Simulation summary

Q: What does SCAN give for orthorhombic GeSiO4 [Pmma, no. 51] (remark: doubtful)?
A: The orientationally averaged effective hole mass (harmonic average) is 2.008 mₑ.

Q: What does DFT-LDA give for monoclinic Li2NaF3 [P2/m, no. 10] (remark: doubtful)?
A: The orientationally averaged effective hole mass (harmonic average) is 2.517 mₑ.

Task: estimate the DFT (PBEsol) result for Sc2LuAlO6 [P-6m2] (-3% uniaxial strain along [0001]).
Answer: orientationally averaged effective hole mass (harmonic average) 1.363 mₑ, ΔE vs. the undeformed cell 7.073 meV atom⁻¹ and σ (uniaxial, tension positive) -6.037 GPa

Task: estimate the DFT (PBEsol) result for monoclinic SiGe5N8 [Pm, no. 6] (remark: doubtful).
Answer: orientationally averaged effective hole mass (harmonic average) 6.885 mₑ

Task: estimate the DFT (PBE) result for LiBiI4 [Imma] (-1% biaxial strain in the (001) plane) (remark: doubtful).
Answer: orientationally averaged effective hole mass (harmonic average) 1.405 mₑ

Task: estimate the GFN1-xTB (tight binding) result for tetragonal AlB3N4 [P-4m2, no. 115] (under biaxial strain of -1.5% in the (110) plane).
Answer: orientationally averaged effective hole mass (harmonic average) 1.409 mₑ, ΔE vs. the undeformed cell 5.742 meV atom⁻¹ and direction-averaged in-plane stress σip (positive for tension) -8.727 GPa

Q: What does r2SCAN meta-GGA give for K3TaO8 [I-42m] (remark: doubtful)?
A: The orientationally averaged effective hole mass (harmonic average) is 3.913 mₑ.

Task: estimate the DFT (PBE) result for monoclinic hafnium titanate [Cm, no. 8] (under biaxial strain of +2% in the (010) plane) (remark: doubtful).
Answer: orientationally averaged effective hole mass (harmonic average) 4.219 mₑ

Q: What does DFT (PBEsol) give for trigonal Ti2ZrSr3O9 [P-3m1, no. 164] (under +1.5% shear between [11-20] and [0001]) (remark: doubtful)?
A: The orientationally averaged effective hole mass (harmonic average) is 1.184 mₑ.

Q: What does DFT (PBEsol) give for cubic SnAsO3 [Fm-3m, no. 225]?
A: The orientationally averaged effective hole mass (harmonic average) is 0.882 mₑ.

Q: What does GFN1-xTB (tight binding) give for monoclinic ZrGeSi4N8 [Pm, no. 6] (remark: doubtful)?
A: The orientationally averaged effective hole mass (harmonic average) is 2.267 mₑ.

Task: estimate the revPBE result for rhombohedral CdPbS2 [R3m, no. 160].
Answer: orientationally averaged effective hole mass (harmonic average) 1.016 mₑ

Q: What does DFT (PBEsol) give for tetragonal magnesium monoxide [P42/mnm, no. 136] (+2% [001] uniaxial strain, lateral dimensions fixed)?
A: The orientationally averaged effective hole mass (harmonic average) is 1.964 mₑ, the ΔE vs. the undeformed cell is 2.956 meV atom⁻¹ and the σ (uniaxial, tension positive) is 4.023 GPa.

Task: estimate the r2SCAN meta-GGA result for monoclinic HfMg4SiO8 [C2/m, no. 12] (pressure: 8 GPa) (remark: doubtful).
Answer: orientationally averaged effective hole mass (harmonic average) 3.231 mₑ

Task: estimate the DFT (PBE) result for tetragonal ZrHfSr2O6 [I4/m, no. 87] (under biaxial strain of -1.5% in the (001) plane) (remark: doubtful).
Answer: orientationally averaged effective hole mass (harmonic average) 1.357 mₑ

Task: estimate the LAK result for monoclinic InSc2YN4 [P2/m, no. 10].
Answer: orientationally averaged effective hole mass (harmonic average) 0.478 mₑ

Task: estimate the SCAN result for trigonal PtK2C2 [P-3m1, no. 164] (under +3.6% shear between [11-20] and [1-100]) (remark: doubtful).
Answer: orientationally averaged effective hole mass (harmonic average) 0.415 mₑ

Task: estimate the DFT (PBEsol) result for monoclinic GeSi5N8 [Pm, no. 6] (under biaxial strain of +1.5% in the (001) plane).
Answer: orientationally averaged effective hole mass (harmonic average) 1.037 mₑ, ΔE vs. the undeformed cell 6.398 meV atom⁻¹ and direction-averaged in-plane stress σip (positive for tension) 6.341 GPa

Q: What does DFT (PBEsol) give for alpha-cristobalite silicon(IV) oxide (under uniaxial strain of -1.2% in the [100] direction)?
A: The orientationally averaged effective hole mass (harmonic average) is 1.847 mₑ, the ΔE vs. the undeformed cell is 0.593 meV atom⁻¹ and the σ (uniaxial, tension positive) is -0.573 GPa.

Q: What does DFT (PBE) give for monoclinic GeSi2O6 [C2, no. 5] (under biaxial strain of -1% in the (001) plane) (remark: doubtful)?
A: The orientationally averaged effective hole mass (harmonic average) is 3.617 mₑ.

Q: What does r²SCAN+D4 give for trigonal Al2ZnSiO6 [P-3m1, no. 164] (pressure: 4.5 GPa)?
A: The orientationally averaged effective hole mass (harmonic average) is 1.404 mₑ.

Q: What does r²SCAN+D3(BJ) give for tetragonal CaFCl [P4/nmm, no. 129] (under biaxial strain of +1.5% in the (001) plane) (remark: doubtful)?
A: The orientationally averaged effective hole mass (harmonic average) is 1.627 mₑ.

Q: What does DFT-LDA give for rock-salt silver monobromide [Fm-3m, no. 225]?
A: The orientationally averaged effective hole mass (harmonic average) is 0.531 mₑ.
Experimentally, it has a hole mass of 1.71 m_e (single crystal, polaron mass; one of two values from band anisotropy, cyclotron resonance).

Task: estimate the r2SCAN meta-GGA result for cubic tricesium arsenide [Fm-3m, no. 225].
Answer: orientationally averaged effective hole mass (harmonic average) 0.850 mₑ

Q: What does DFT (PBE) give for monoclinic Al3Ga2InN6 [Cm, no. 8] (under +6.75% shear between [010] and [100])?
A: The orientationally averaged effective hole mass (harmonic average) is 0.628 mₑ, the ΔE vs. the undeformed cell is 14.81 meV atom⁻¹ and the shear stress is 5.931 GPa.

Task: estimate the rev-vdW-DF2 result for AlB4N3As2 [Cm].
Answer: orientationally averaged effective hole mass (harmonic average) 0.446 mₑ

Q: What does DFT (PBEsol) give for rhombohedral ScIn3O6 [R32, no. 155] (remark: doubtful)?
A: The orientationally averaged effective hole mass (harmonic average) is 1.859 mₑ.

Q: What does r2SCAN meta-GGA give for marcasite-type ruthenium diarsenide [Pnnm, no. 58] (under biaxial strain of +2% in the (001) plane) (remark: doubtful)?
A: The orientationally averaged effective hole mass (harmonic average) is 1.012 mₑ.

Task: estimate the DFT (PBE) result for rhombohedral AlIn2ScO6 [R3, no. 146] (remark: doubtful).
Answer: orientationally averaged effective hole mass (harmonic average) 2.453 mₑ

Task: estimate the DFT (PBEsol) result for cadmoselite (cadmium(II) selenide) (pressure: 2 GPa).
Answer: orientationally averaged effective hole mass (harmonic average) 0.182 mₑ
In experiments on CdSe (P63mc) at ambient pressure, the hole mass is 0.6 m_e.

Q: What does DFT (PBEsol) give for rhombohedral octalithium stannate [R-3, no. 148] ((10-10)-plane biaxial strain: +2%, cell clamped out of plane) (remark: doubtful)?
A: The orientationally averaged effective hole mass (harmonic average) is 1.924 mₑ.

Task: estimate the PBE+D3(BJ) result for orthorhombic AlB5P6 [Amm2, no. 38] (remark: doubtful).
Answer: orientationally averaged effective hole mass (harmonic average) 0.540 mₑ